We ran r2SCAN+rVV10 on the band of the scissor of NH2 bonded to Al and N (one mode per cell) at the reacting site after the step N2H4(g) → N2H3* + H* (at two bonded surface atoms (bare Al and bare N)) on clean AlN(10-10) (1.2 nm² cell) (remark: the product may have lower forms) and found that its harm. freq. is 1631 1/cm and its ω_harm (D in place of H) is 1192 1/cm. We ran PBEsol ΔSCF on r2SCAN+rVV10 geometries on a C atom (in a molecule with no bond to the surface; bonded to 2 C and F; one of 2 alike) of intact adsorbed hexafluorobutadiene on amorphous SiO2 with 4.1 OH groups/nm² (surface coverage 0.69 nm⁻²) (remark: its lab check passed, but had no case like this; one small patch, and a learned potential made the glass; the surface is metastable, as it has a lower form) and found that its binding energy Eb of the carbon 1s level with respect to the vacuum level of the surface without adsorbates (calibrated to one measured line) is 293.29 eV. We ran r2SCAN + Boltzmann transport on bcc Mo(100) with one surface Mo vacancy per cell (cell cross-section parallel to the surface: 159 Å²) (remark: this method missed its lab check; the bare face reconstructs in this cell) and found that its degree of diffuse electron scattering, 1 - p (0 when purely specular) is 0.735, its (ρ_film − ρ0)·t/2 for a thick film with two identical surfaces is 9.41 μΩ cm nm, its diffuse electron scattering cross section per defect is 16.1 Å² and its added resistivity × thickness versus the clean surface, scaled to one defect per nm² is 2.06 μΩ cm nm. We ran HSE06 on r2SCAN+rVV10 geometries on monoclinic (P21/c) Hf0.5Zr0.5O2 with Gd on 18.8% of the cation sites and compensating vacancies on 4.69% of the O sites (stress-free, one quasi-random Hf13Zr13Gd6O61 cell) (remark: not checked against measurements; the polar phase is strongly distorted; a more distorted form of the stress-free polar phase is lower) and found that its relative energy with respect to the ferroelectric Pca2_1 phase is -32.5 meV per formula unit. When phosphorus at an interstitial site (P_i) in alpha-silicon nitride (P31c) is calculated with DD-RSH-CAM (remark: a lower state may be missing; this method missed its lab check), the transition level ε(0/−1) measured from the VBM is 4.09 eV, the transition level ε(0/−1) measured down from the CBM is 3.17 eV, the transition level ε(−1/−3) measured from the VBM is 5.59 eV and the transition level ε(−1/−3) measured down from the CBM is 1.66 eV. When a tetragonal P4mm BaTiO3(001) ferroelectric capacitor with Ag(001) electrodes under short-circuit boundary conditions (16 cation planes thick, ending in TiO2 below and BaO above, fcc Ag strained to fit the film, abrupt single-domain model, polarized toward the top interface, at the interface that the polarization points toward) is calculated with r2SCAN+rVV10 (remark: not checked against measurements), the d_int (last cation plane of the film to first plane of the electrode) is 3.26 Å, the buckling of the first electrode layer is 0.14 Å, the Bader charge per unit area of the electrode half nearer the interface is -1.41 e/nm², the Bader atomic charge averaged over the film's outermost O atoms is -1.25 e and the height of the film's outermost O atom relative to its last cation plane is -0.14 Å. When an O atom (bonded to 3 In and 1 Zn; 3.60 Å from the defect) at interstitial H (charge +1; as a hydroxyl; nearest metals In at 2.5 Å, In at 2.6 Å, In at 2.7 Å, In at 2.9 Å and In at 3.1 Å) in amorphous indium gallium zinc oxide with an atomic ratio of In:Ga:Zn = 10:1:1 is calculated with LAK on r2SCAN geometries (remark: such values missed their lab check; a learned potential made the glass; includes a lasting rearrangement of the glass), the ¹⁷O quadrupole coupling constant (C_Q) is 2.02 MHz. When the gas-phase reaction GaF3(PMe3) → GaF3 + PMe3 is calculated with ωB97M(2)//PBE0-D3(BJ) (remark: this method missed its lab check), the BDE at 298 K is 157.6 kJ/mol. When a short-circuited Ru(0001)/Hf0.5Zr0.5O2(111)/Ru(0001) capacitor with a polar Pca2_1 film (6 cation planes thick, ordered alloy, hcp Ru strained to fit the film, abrupt single-domain model, polarization counted from cubic fluorite, with Al in place of all the outermost cations and 1/2 O removed for each outermost cation at its top interface, polarized toward the top interface) is calculated with HSE06 band edges on the r2SCAN+rVV10 line-up (remark: this method missed its lab check), the electron Schottky barrier height with polarization pointing away from the interface is 2.22 eV, the Schottky barrier for electrons ΦBn (P toward the contact) is 2.23 eV, the Φp (P pointing away from the interface) is 3.55 eV and the p-type SBH (polarization into the interface) is 3.54 eV. When the aqueous cleavage of the Si-Si bond of SiH2(OH)-Si(SiH3)3 (a cluster model of silicon) by F⁻ (3 further explicit waters, etchant at 1 mol/L, associative path) is calculated with PBE0-D3(BJ)/SMD//B3LYP-D4 (remark: this method missed its lab check), the G_rel of the reactant complex (RC) at 25 °C, with the infinitely separated reactants set to zero is 14.7 kJ/mol, the Gibbs free energy of the first transition state (Si-F bond formation) relative to the separated reactants at 25 °C is 39.5 kJ/mol, the ΔG for forming the first intermediate, an adduct, from the separate reactants at 25 °C is 35.1 kJ/mol, the free energy of the Si–Si cleavage transition state TS2 at 25 °C relative to the reactants at infinite separation is 49.4 kJ/mol, the second-intermediate free energy referenced to the free reactants (bond broken, entering group bonded to the centre, 25 °C) is 12.9 kJ/mol and the Gibbs energy ΔG of transition state 3 (hydrogen transfer step) with respect to infinitely separated reactants at 25 °C is 22.4 kJ/mol. When a surface Ru atom (bonded to O and 9 Ru, and to Cl of the adsorbate; 1.1 Å below the adsorbate-free surface's top heavy atom; one of 2 alike) beside reacted MoOCl4 (split into Cl3MoO (on O and Ru) and Cl (on Ru)) on (2×2)-O/Ru(0001) (0.25 ML, hcp hollow) (surface coverage 0.99 nm⁻²) is calculated with r2SCAN on r2SCAN+rVV10 geometries (remark: other products may be lower), the Ru Bader charge (ground state) is 0.34 e and the final-state Bader charge of Ru, including the core-hole charge is 0.02 e. We ran HSE06 on Co_W with an adjacent Se vacancy in freestanding single-layer 2H-WSe2 (remark: a hybrid suits the metal reservoir poorly; not checked against measurements) and found that its formation energy when neutral (from hcp Co, bcc W and solid Se) is 4.89 eV. We ran transition-state theory on rev-vdW-DF2//r2SCAN+rVV10 on the reaction Hf(NMe2)4 → Hf(NMe2)3* + NMe2* (Hf(NMe2)4 = tetrakis(dimethylamido)hafnium) at a full inhibitor layer of trichloro(propyl)silane (bound by Si(nPr)Cl3 → SiC3H7* + 3 Cl*; 1.3 per nm²) on bare W(110) (1.48 nm² cell, gas at 10 Pa) (remark: not checked against measurements; from a constrained structure, not a true saddle; the inhibitors move aside, over an unknown barrier; the product can fall back, so it assumes a further step that takes 1 s; with estimated vibrations) and found that its log10 of the net rate per site in s⁻¹ at 150 °C, ignoring competing reactions is 1.6, its log10 of the net rate per site in s⁻¹ at 250 °C, ignoring competing reactions is -2.5 and its log10 of the net rate per site in s⁻¹ at 350 °C, ignoring competing reactions is -5.2. We ran transition-state theory on r2SCAN+rVV10 on the etch step *ReF3 + *F → ReF4(g) (the Re is an adatom, and takes F from the terrace) on Re(0001) with 3.8 F per nm² on its terrace (1.05 nm² cell) (remark: not checked against measurements; a structure isn't fully relaxed; the path was followed in a higher electronic state; the products lie above the transition state) and found that its log10 of the rate constant (s⁻¹) from an intermediate at 25 °C is -0.4, its log10 of the rate constant (s⁻¹) from an intermediate at 250 °C is 5.4 and its log10 of the rate constant (s⁻¹) from an intermediate at 600 °C is 8.5. We ran CCSD(T)//ωB97X-D3(BJ) on the NbO2 + F⁻ channel of DEA to gaseous NbO2F (remark: not checked against measurements; some of this molecule's thresholds have a large triples correction) and found that its thermochemical threshold Eth(0 K) is 2.70 eV. When clean C54-TiSi2(001) with adsorbed NH3 (0.64 intact molecules per nm²) is calculated with rev-vdW-DF2 (remark: not checked against measurements; the thin slab distorts; the surface is metastable, as it has a lower form), the E_slab+ads − E_slab − E_ads,free is -1.28 eV.